intermetallic Sc3MgCd4 (No. 139) by r2SCAN → heat of formation -0.31 eV per atom
Zr3O (zirconium oxide) (No. 182), (11-21) facet by RPBE → DFT-RPBE adsorption energy E_ads of H -1.06 eV
C4P2F12 (No. 14) by r2SCAN+rVV10 → V/N 12.9 A^3/atom
Y2ZrN (yttrium zirconium nitride) (No. 71) by r2SCAN+rVV10 → B0 83 GPa
B2 TiCo (Pm-3m) by OFR2 → magnetic moment per atom 0.45 μB per atom
K2TiSi3O9 (P63/m), (10-10) surface by band alignment in G0W0 (on r2SCAN's bands) → E_vac − E_VBM at the G0W0 level 8.39 eV, G0W0 electron affinity of the most stable surface 1.92 eV
intermetallic Mg2RuZn3 (No. 166) by r2SCAN → density ρ 6.09 g cm⁻³, energy above the convex hull of competing phases -78 meV/atom, E_coh per atom 2.59 eV per atom, density of states at the Fermi level 0.33 per eV per atom
Zr4Fe4Si7 (I4/mmm) by r2SCAN → magnetic moment per atom 0.00 μB per atom
(110)-oriented B2 InLa surface by r2SCAN → specific surface energy 0.83 J m⁻²
BiIn3Te4 (bismuth indium telluride) (No. 139), H_i center by r2SCAN+rVV10 → E_bind (single H interstitial) -0.95 eV, lattice volume expansion due to a single hydrogen interstitial 10.6 Å³, net cell magnetic moment change ΔM for one added H atom 0.00 μB
WCr2 (I4/mmm), no spin by r2SCAN → V/N 12.9 A^3/atom
CuZn3InS5 (copper zinc indium sulfide) (No. 20), (401) facet by r2SCAN → specific surface energy 0.59 J m⁻²
TiNbN2 (titanium niobium nitride) (No. 123) by r2SCAN → density ρ 6.90 g cm⁻³, energy above the convex hull of competing phases 119 meV/atom, E_coh per atom 6.68 eV per atom, density of states at the Fermi level 0.44 per eV per atom
intermetallic Ba3PdZn2 (No. 62) by r2SCAN → density ρ 5.06 g cm⁻³, energy above the convex hull of competing phases 41 meV/atom, E_coh per atom 2.52 eV per atom, density of states at the Fermi level 0.83 per eV per atom
Mo2OsB2 (molybdenum osmium boride) (No. 127) by r2SCAN → G-modulus 145 GPa, Young's modulus of elasticity 380 GPa
Tl2PbHfSe4 (C2/c) by G0W0 with spin-orbit coupling → calculated band gap Eg 1.06 eV
Ru2WSi (ruthenium tungsten silicide) (No. 123) by r2SCAN → density ρ 12.77 g cm⁻³, energy above the convex hull of competing phases -5 meV/atom, E_coh per atom 6.67 eV per atom, density of states at the Fermi level 0.50 per eV per atom
(11-21)-oriented CdI2-type GeTe2 surface by r2SCAN+rVV10 → specific surface energy 0.22 J m⁻²
PrNiBi (F-43m) by r2SCAN (remark: 4f moments left out) → magnetic moment per atom 0.00 μB per atom
Mn4Fe3Al2 (P-1), (20-1) surface by r2SCAN → specific surface energy 1.88 J m⁻²
SnAg2TeS2 (No. 44) by HSE06 → calculated direct band gap 0.94 eV, calculated electronic band gap Eg with SOC included 0.92 eV
CdCu2GeTeS3 (No. 8), Fe_Ge center by the study of a defect (r2SCAN, against HSE06's band edges) → defect formation energy for a midgap Fermi level, minimized over the allowed atomic chemical potentials 0.76 eV, defect formation energy E_f (most stable site, EF at mid-gap, growth conditions favoring the defect) 0.76 eV
(010)-oriented In2Li2SiSe6 surface (No. 9) by r2SCAN+rVV10 → specific surface energy 0.48 J m⁻²
(01-18)-oriented Hf4C3N surface (No. 166) by r2SCAN → work function φ 3.25 eV
Ti3Pt7 (C2/m) by r2SCAN → V/N 15.2 A^3/atom
Mg2GaPN4 (Pmn21) by r2SCAN+rVV10 → electron effective mass m* 0.33 m_0
Ag7Cd4PdGe4S16 (P1) by r2SCANh → density ρ 4.82 g cm⁻³, energy above the convex hull of competing phases 36 meV/atom
La4NiSn8 (Pmm2) by r2SCAN+rVV10 → V/N 27.7 A^3/atom
vacancy-ordered double perovskite TiRb2Cl6 by r2SCAN+rVV10 → magnetic moment per atom 0.00 μB per atom
intermetallic TiAl2 (No. 65) by r2SCAN → average formation energy E_f for a vacancy set 1.66 eV
Ru2Ge3 (ruthenium germanide) (No. 60), Ni_i center by LDA → E_bind (single Ni interstitial) -0.81 eV, lattice volume expansion due to a single nickel interstitial 10.5 Å³, net cell magnetic moment change ΔM for one added Ni atom 0.00 μB
half-Heusler ZnLiSb by HSE06 → calculated band gap Eg 1.41 eV